DD-RSH-CAM gives monoclinic LaCO (No. 12) a calculated minimum direct energy gap of 5.477 eV. r2SCAN+rVV10+SOC gives rhombohedral MgPb4SSe4 (No. 160) a calculated minimum direct energy gap of 1.023 eV.